Calculated properties

Crystal  Symmetry  System  measured  Theory  Remark  Result
MnCr₅ intermetallic  Cmmm  -  -  DFT-PBEsol  -  spin polarisation near the Fermi level 11.18 %
Ni₂Cu₄Al intermetallic  R3m  biaxially strained by -0.8% in the (0001) plane  -  DFT-HSE06  doubtful  spin polarisation near the Fermi level -11.85 %
CeIrAl₄Sn₂ intermetallic  P4/mmm  -  -  HSE12s  -  spin polarisation near the Fermi level -4.10 %; largest spin moment on one atom 0.998 μB
CmPt₂  Fd3̄m  uniaxial [111] strain of +1%, laterally clamped  -  DFT-PBEsol  doubtful  spin polarisation near the Fermi level -4.55 %
Co3Ge  Cmcm  spins ferromagnetic  -  DFT-PBEsol  -  spin polarisation near the Fermi level -27.06 %; largest spin moment on one atom 1.568 μB
NiAg intermetallic  Pmma  AFM, alternating (100) planes  -  DFT-PBEsol  -  spin polarisation near the Fermi level -29.93 %; energy relative to the ferromagnetic start 0.00 meV per Ni atom
Cs2VBr4I2  I4/mmm  -  -  DFT-PBEsol  -  spin polarisation near the Fermi level 99.19 %; largest spin moment on one atom 1.056 μB
CoPt7  Fm-3m  +2% biaxial strain in the (001) plane  -  DFT-r2SCAN  -  spin polarisation near the Fermi level -16.75 %; largest spin moment on one atom 2.376 μB; orbital moment of the most magnetic element 0.051 μB; energy relative to the unstrained cell 10.05 meV/atom; mean in-plane stress, positive in tension 5.150 GPa
AcMnTeO₆  P3̄1c  -  -  LAK  -  spin polarisation near the Fermi level 100 %; largest spin moment on one atom 3.789 μB
cubic CaMn₇O₁₂  -  -  -  DFT-PBEsol  not the ground state; doubtful  spin polarisation near the Fermi level -3.30 %
Pd2Mn  Pnma  -  ordered moment = 4 μB (orthorhombic, powder, for Mn, sample with 32 at% Mn, neutron diffraction)  DFT-PBEsol  not the ground state  spin polarisation near the Fermi level 19.04 %; largest spin moment on one atom 3.822 μB
VCd  P21/m  -  -  DFT-PBEsol  -  spin polarisation near the Fermi level 4.32 %; largest spin moment on one atom 0.179 μB
lanthanum iridium cobalt oxide (LaIrCoO₆)  P312  -  -  DFT-PBEsol  -  spin polarisation near the Fermi level 9.05 %; largest spin moment on one atom 0.780 μB
V2AlO6  C2/m  on the lattice of V2InO6  -  DFT-r2SCAN  -  spin polarisation near the Fermi level 100 %; largest spin moment on one atom 0.552 μB
silver nickel vanadium sulfide (AgNi₂VS₄)  P4̄2m  biaxially strained by +2% in the (001) plane  -  DFT-PBEsol  -  spin polarisation near the Fermi level -42.77 %; largest spin moment on one atom 0.487 μB; magnetocrystalline anisotropy (positive for an easy axis) 0.011 meV/atom; magnetocrystalline anisotropy per volume (positive for an easy axis) 0.090 MJ/m³; orbital moment of the most magnetic element 0.055 μB; energy relative to the unstrained cell 4.969 meV/atom
dysprosium iron boride (DyFe₃B₂)  P6/mmm  -  -  DFT-HSE06  -  spin polarisation near the Fermi level 24.44 %; largest spin moment on one atom 4.802 μB
V₅Ru₄Co intermetallic  P4/mmm  under biaxial strain of -2.25% in the (001) plane, other dimensions fixed  -  DFT-PBEsol  -  spin polarisation near the Fermi level -2.70 %; largest spin moment on one atom 0.870 μB; energy relative to the unstrained cell 25.91 meV/atom; mean in-plane stress, positive in tension -14.89 GPa
lanthanum copper nitride (La₂CuN₃)  Immm  -  -  DFT-r2SCAN  doubtful  spin polarisation near the Fermi level -50.66 %
lutetium iron cobalt carbide (LuFe₂CoC)  P4/mmm  -  -  DFT-PBEsol  -  spin polarisation near the Fermi level -44.69 %; largest spin moment on one atom 0.880 μB
RhFeNi2O6  R3  R3 order with 75% unlike pairs  -  DFT-r2SCAN  -  spin polarisation near the Fermi level 86.67 %
cerium ruthenium arsenide (CeRu₂As₂)  I4/mmm  under biaxial strain of +2% in the (001) plane, other dimensions fixed  -  DFT-PBEsol  -  spin polarisation near the Fermi level 62.41 %; largest spin moment on one atom 0.473 μB; energy relative to the unstrained cell 15.35 meV/atom; mean in-plane stress, positive in tension 6.782 GPa
lanthanum nickel manganese silicide (La₂Ni₃MnSi₄)  P4̄m2  with the lattice vectors of La₂Ni₃MnGe₄  -  DFT-HSE06  doubtful  spin polarisation near the Fermi level -6.16 %
tungsten titanium sulfide (WTi₂S₆)  P3̄1m  -  -  DFT-PBEsol  doubtful  spin polarisation near the Fermi level -8.20 %
CoNi5Cu4  P4/mmm  -  -  MS1  doubtful  spin polarisation near the Fermi level -51.56 %